DFT results

crystal & space group & system & method & result \\
\hline
MnAu4In3 & I4/mmm & - & WC & average DOS within approximately ±0.2 eV of the Fermi level 0.363 states/eV per atom; spin polarisation of the electronic states near the Fermi level -24.80 %; largest atomic spin magnetic moment 3.926 Bohr magnetons \\
NbTiN & P4/nmm & on the lattice of NbCrN & r2SCAN+rVV10 & average DOS within approximately ±0.2 eV of the Fermi level 0.717 states/eV per atom \\
EuPd3B & Pm-3m, cubic & - & LDA (VWN) & average DOS within approximately ±0.2 eV of the Fermi level 2.056 states/eV per atom; spin polarisation of the electronic states near the Fermi level 63.44 %; largest atomic spin magnetic moment 6.591 Bohr magnetons \\
Sc4Ni3In & R-3m, rhombohedral & on the lattice of Sc4Pd3In & DFT-HSE06 & average DOS within approximately ±0.2 eV of the Fermi level 0.501 states/eV per atom; arithmetic mean of the Voigt and Reuss shear moduli 22.49 GPa; E_Hill 60.47 GPa; elastic stiffness coefficient c11 95.18 GPa; elastic stiffness coefficient c12 63.00 GPa; elastic stiffness coefficient c13 39.07 GPa \\
β-MoGe2 & I4/mmm & +1.6% uniaxial strain along [110], other dimensions held & rSCAN & average DOS within approximately ±0.2 eV of the Fermi level 0.158 states/eV per atom; average electron speed at the Fermi level 4.046 10⁵ m/s \\
Hf3S3Se2Te & P3m1 & - & HSE06+D3(BJ) & average DOS within approximately ±0.2 eV of the Fermi level 0.103 states/eV per atom \\
SnGe3C & Imm2, orthorhombic & - & DFT-PBEsol & average DOS within approximately ±0.2 eV of the Fermi level 0.208 states/eV per atom \\
VSnS4 & I-4, tetragonal & - & DFT-r2SCAN & average DOS within approximately ±0.2 eV of the Fermi level 0.401 states/eV per atom \\